Calculated properties

ScCrB2O6 (R-3) by HSE06 hybrid DFT → calculated VBM–CBM gap 4.60 eV
Ba5Bi3O (I4/mcm) by r2SCAN+rVV10 → calculated VBM–CBM gap 0.36 eV
Th2LaSi6(114) (I4_1/amd) by r2SCAN meta-GGA → surface energy 0.89 J m⁻²
Dy3NaS4 (Pm-3m) by r2SCAN meta-GGA → mass density 6.31 g cm⁻³, decomposition energy (negative if stable) -2 meV per atom, total DOS at the Fermi energy 0.20 per eV per atom
LaAsTe (Pnma) by HSE06 hybrid DFT → calculated VBM–CBM gap 0.43 eV
Al2ZrGe (I-4m2) by r2SCAN meta-GGA → average volume per atom 17.1 Å³/atom
GaLa3O6 (Cmc2_1) by r2SCAN meta-GGA → mass density 6.12 g cm⁻³, decomposition energy (negative if stable) -6 meV per atom, cohesive energy E_c 6.51 eV atom⁻¹
BeTa3B3 (Imm2) by the RPA on the volume (on r2SCAN's orbitals) → RPA atomic volume 10.56 Å³/atom
Al2MgCaBa2F14 (C2/c) by G0W0 from r2SCAN → calculated difference between the direct and fundamental G0W0 band gaps without excitonic effects 0.00 eV
KSrCl3 (R-3), (01-12) surface by r2SCAN+rVV10 → surface energy 0.28 J m⁻²
heterosite FePO4 by r2SCAN+U → magnetization M 0.00 Bohr magnetons per atom
FeSbS (P21/c) by r2SCAN meta-GGA → mass density 7.05 g cm⁻³, decomposition energy (negative if stable) 114 meV per atom, cohesive energy E_c 3.64 eV atom⁻¹; vs experimental value: density 6.94 g/cm³ (gudmundite, X-ray density)
Ni2Th3B2C3(112) (I4/mmm), spin-restricted by r2SCAN meta-GGA → work function φ 2.98 eV
SrCaC2O6(011) (Pmc2_1) by r2SCAN meta-GGA → surface energy 0.55 J m⁻²
Al2Co3Ge2 (Immm) by r2SCAN meta-GGA → enthalpy of formation -0.25 eV atom⁻¹
white P (P-1) by HSE06 hybrid DFT → calculated VBM–CBM gap 3.77 eV; vs experimental value: band gap 1.9 eV (fibrous red phosphorus)